PBEsol gives Mn3Co in I4/mmm an electronic density of states near the Fermi level (within about 0.2 eV) of 1.443 states/eV per atom. r2SCAN+SOC gives Cu5Al2 in I4/mmm (at 2.5 GPa) an electronic density of states near the Fermi level (within about 0.2 eV) of 0.245 states/eV per atom. LDA predicts that Cu3In2Sb in Amm2 has an electronic density of states near the Fermi level (within about 0.2 eV) of 0.343 states/eV per atom. PBEsol gives PoSe3 in Im-3m ((001) plane strained biaxially by +2.25%) (remark: doubtful: the k-mesh, or the interpolation on it, may be too coarse) an electronic density of states near the Fermi level (within about 0.2 eV) of 0.601 states/eV per atom and an average Fermi velocity of 11.94 10⁵ m/s. AM05 gives TaNbN2 in P-3m1 an electronic density of states near the Fermi level (within about 0.2 eV) of 0.266 states/eV per atom and an average Fermi velocity of 4.332 10⁵ m/s. optB88-vdW predicts that scandium monotelluride (ScTe) in P6_3/mmc has an electronic density of states near the Fermi level (within about 0.2 eV) of 0.637 states/eV per atom. r2SCAN predicts that Tl2AsBi in I-42d has an electronic density of states near the Fermi level (within about 0.2 eV) of 0.131 states/eV per atom. PBEsol gives NiPtSi2 in Pmc21 an electronic density of states near the Fermi level (within about 0.2 eV) of 0.231 states/eV per atom, an arithmetic mean of the Voigt and Reuss shear moduli of 91.10 GPa, a polycrystalline Young's modulus (Hill) of 235.8 GPa, a Hill-averaged Poisson ratio of 0.294, a polycrystalline longitudinal elastic wave velocity vl of 5.690 km s⁻¹ and a shear sound speed (polycrystalline) of 3.071 km s⁻¹. PBEsol predicts that Li2AuSb in F-43m (+1.5% strain applied along the [110] axis) has an electronic density of states near the Fermi level (within about 0.2 eV) of 0.086 states/eV per atom, a strain energy of 0.539 meV per atom and a stress along the uniaxial loading direction (positive for tension) of 0.780 GPa. PBEsol predicts that WSb2 in I4/mcm has an electronic density of states near the Fermi level (within about 0.2 eV) of 0.659 states/eV per atom. PBEsol gives Mo3Rh in Pm-3n an electronic density of states near the Fermi level (within about 0.2 eV) of 1.317 states/eV per atom, an arithmetic mean of the Voigt and Reuss shear moduli of 105.7 GPa, a polycrystalline Young's modulus (Hill) of 282.4 GPa, an elastic tensor component C11 of 520.1 GPa, an elastic tensor component C12 of 169.1 GPa and an elastic tensor component C44 of 74.38 GPa. r2SCAN+D3(BJ) predicts that YPd2Al in P6_3/mmc ((0001) plane strained biaxially by +1%) has an electronic density of states near the Fermi level (within about 0.2 eV) of 0.540 states/eV per atom, a strain energy of 2.122 meV per atom and a mean in-plane normal stress in the tension-positive convention of 1.949 GPa. HSE06 gives MnOs6Ga in P-6m2 (constrained to the MnNi6Ga lattice) an electronic density of states near the Fermi level (within about 0.2 eV) of 0.688 states/eV per atom. LDA predicts that NaZnBi in P4/nmm has an electronic density of states near the Fermi level (within about 0.2 eV) of 0.127 states/eV per atom. vdW-DF-C09 gives IrRu3 in C2/m an electronic density of states near the Fermi level (within about 0.2 eV) of 0.970 states/eV per atom and an average Fermi velocity of 6.296 10⁵ m/s. PBEsol gives Ti2CrN3 in I4/mmm (-2.25% biaxial strain in the (001) plane) an electronic density of states near the Fermi level (within about 0.2 eV) of 0.352 states/eV per atom, a spin polarization near the Fermi level of -13.14 %, a maximum local spin moment of 1.918 μ_B, a magnetocrystalline anisotropy energy (positive for an easy axis) of 0.028 meV per atom, a magneto-crystalline anisotropy energy (MAE) per volume (positive values favour an easy axis) of 0.521 MJ/m³ and a M_orb for the most magnetic atomic species of -0.034 μ_B.